Computed values

the reaction CH2CHCCH2* + O* → CH2CCHCH* + OH* on Rh(111) was studied in r2SCAN+rVV10//rev-vdW-DF2 (remark: not checked against measurements; the slab's lower magnetic state isn't used), where its reaction energy for separately adsorbed reactants and products equals 0.07 eV.
Within rev-vdW-DF2, C2H5* + O* → C2H4* + OH* on Ru(10-15) (remark: not checked against measurements) is found to have a reaction energy for separately adsorbed reactants and products of -0.14 eV.
Within rev-vdW-DF2//r2SCAN+rVV10, the etch step F2(g) → F (on a further Si and a further Si) + F (on its neighbour Si), with the surface's Si-Si parted (the first reaction of F2 near the Si-Si back bond of (*Si)2(*SiH)SiF) on Si(100)-(2×1):H with one H on each dimer atom (1.18 nm² supercell) (remark: not checked against measurements) is found to have an energy of the product relative to the separated reactants of -5.44 eV.
Within r2SCAN+rVV10, the reaction BuCCH → C6H9* + H* (by C-H scission; BuCCH = 1-hexyne) on bare W(110) (1.13 nm² cell) (remark: not checked against measurements) is found to have an E(adsorbed products) − E(separated reactants) of -5.21 eV.
the reaction Ti(CH3)F3* → TiF3* + CH3* on Al-terminated γ-TiAl(110) was studied in RPBE//rev-vdW-DF2 (remark: this method puts whole depositions too far uphill; may include the slab's own magnetism), where its reaction energy for separately adsorbed reactants and products equals 0.46 eV.
SiH2(a) → SiH(a) + H(a) on the Si-terminated (112) face of the tetragonal polymorph of WSi2 was studied in r2SCAN+rVV10//rev-vdW-DF2 (remark: not checked against measurements), where its reaction energy for separately adsorbed reactants and products equals -0.27 eV.
Within rev-vdW-DF2//r2SCAN+rVV10, the reaction SiH2Cl* → SiHCl* + H* (decomposition of an adsorbed fragment; the group's H moves to a surface Ge atom that is bonded to its site, and its Si atom bonds to a surface Ge atom that is bonded to its site) at neighbouring atoms of two dimers in one row (Ge-SiH2Cl and Ge-Cl) on Ge(001)-(2×1) with no spectator adsorbates around the reaction site (2.56 nm² supercell) (remark: not checked against measurements; a state with two lone dangling bonds may have a lower, spin-polarized form) is found to have an energy change of the reaction of 0.45 eV.
Within ωB97M-V//r2SCAN+rVV10, the reaction O-H* + MoCp2H2 → O-MoH2(C5H5)* + CpH (MoCp2H2 = bis(cyclopentadienyl)dihydridomolybdenum) on hydroxylated monoclinic ZrO2(-111), with 4.5 bridging OH per nm² (1.33 nm² cell) (remark: not checked against measurements) is found to have an E(adsorbed products) − E(separated reactants) of 0.25 eV, a ΔE, separated reactants → separated products of 0.34 eV and a desorption energy of the gaseous by-product of 0.09 eV.